First-principles data

With DFT (r2SCAN), we obtain for Zr₃Co₂AuAl₃ (space group P6̄2m) an asymptotic Curie temperature of -115 K and a minimum magnon velocity v_min of 65 km s⁻¹.
Calculations on amorphous Bi35La5Te60 oxide with r2SCAN+U with HSE06's shift (remark: a learned potential made the glass) yield a computed Tauc optical gap of 3.428 eV and a real part of the refractive index at 633 nm of 2.247.
Calculations on NiCo₂SiO₄ (space group Cm) with r2SCAN+U yield a root-mean-square displacement of Ni along one axis at 0 K of 0.046 Å, a root-mean-square displacement of Co along one axis at 0 K of 0.045 Å, a root-mean-square displacement of Si along one axis at 0 K of 0.042 Å and a root-mean-square displacement of O along one axis at 0 K of 0.056 Å.
With DFT (r2SCAN), we obtain for IrPd2Ga2 (space group Cmmm) an EFG V_zz (Ir) of 4.55 ×10²¹ V/m², a η of the EFG at Ir of 0.51, a magnitude of the Ir quadrupole coupling constant of 89.8 MHz and a highest Ir NQR frequency of 46.8 MHz.
With DFT (r2SCAN), we obtain for Ba₅AuO (space group C2/c) an EFG V_zz (Au) of 14.7 ×10²¹ V/m², a η of the EFG at Au of 0.89, a magnitude of the Au quadrupole coupling constant of 194 MHz, a highest Au NQR frequency of 109 MHz, an EFG V_zz (O) of 0.31 ×10²¹ V/m² and a η of the EFG at O of 0.60.
Calculations on the BiInO₄(111) surface (space group P2/c) (terminated by O over O) with DFT (r2SCAN) yield an occupied surface-state energy relative to the VBM of 0.74 eV and an average surface stress (f_xx + f_yy)/2 (positive in tension) of -0.1 N/m.
Calculations on F_O in Ba₂InGaO₅ (space group Imma) (site 8g at 0.25 0.01 0.25, in the growth that favours it most) with r2SCAN with HSE06 band edges (remark: further charges may be stable) yield a defect formation energy at mid-gap of -0.12 eV.
Calculations on the 197Au Mössbauer spectrum of CsAuAl₂Br₈ (space group R3̄) with r2SCAN+rVV10 yield a Mössbauer quadrupole splitting of gold of -0.18 mm/s, an EFG V_zz (Au) of -1.66 ×10²¹ V/m² and a η of the EFG at Au of 0.00.
With hybrid DFT (HSE06), we obtain for V_Al in Ga₃Al₂P₃S₃ (space group Pmm2) (remark: further charges may be stable) a (3−/2−) thermodynamic transition level above the valence band edge of 2.03 eV and a (3−/2−) thermodynamic transition level below the conduction band edge of 0.64 eV.
With r2SCAN with HSE06 band edges, we obtain for Sn_Ga in Ga₄SnO₇ (space group Pmn2₁) (site 4b at 0.24 0.68 0.02, in the growth that favours it most) a defect formation energy of the +1 charge state for E_F at the valence band edge of -1.04 eV.
With r2SCAN+rVV10, we obtain for P63/mmc CuS(0001) on P4/mbm Mo3B2(110) a work of interfacial separation of 3.07 J/m^2, a shortest interfacial contact distance of 2.38 Å and a work function difference (CuS minus Mo₃B₂) of 0.64 eV.
Calculations on conduction-band electrons in CuNiSbS₃ (space group P2₁2₁2₁) with r2SCAN + spin-orbit coupling (remark: The undoped crystal's own electrons and holes change the coefficient by 10 μV/K or more up to 10¹⁹ per cm³ at 600 K and up to 10²⁰ at 900 K, and the second set's often at heavier doping and lower temperature too. Those values, of which some even have their sign reversed, hang on the gap, and on giving electrons and holes the same relaxation time. r2SCAN usually makes a gap too narrow) yield a Seebeck coefficient (1e+18 cm⁻³ doping, 900 K) of 20 μV/K and a Seebeck coefficient (1e+19 cm⁻³ doping, 900 K) of -38 μV/K.
With DFT (r2SCAN), we obtain for LaAuGe (space group P6₃mc) an EFG V_zz (Au) of 43.0 ×10²¹ V/m² and a η of the EFG at Au of 0.00.
With DFT (r2SCAN), we obtain for La₂Au₃Al₆ (space group P6̄2m) a magnitude of the Au quadrupole coupling constant of 69.6 MHz and a highest Au NQR frequency of 34.8 MHz.
Calculations on the 197Au Mössbauer spectrum of Ba₆AuAs₂N (space group P2₁/c) with r2SCAN+rVV10 yield a Mössbauer quadrupole splitting of gold of -3.84 mm/s, an EFG V_zz (Au) of -35.9 ×10²¹ V/m² and a η of the EFG at Au of 0.25.
Calculations on holes in CdGa₄As₄Se (space group R3m) with HSE06 + spin-orbit coupling yield a max. power factor/τ (T = 300 K) of 5.0 ×10¹⁰ W/(m K² s), a max. power factor/τ (T = 600 K) of 18 ×10¹⁰ W/(m K² s) and a max. power factor/τ (T = 900 K) of 35 ×10¹⁰ W/(m K² s).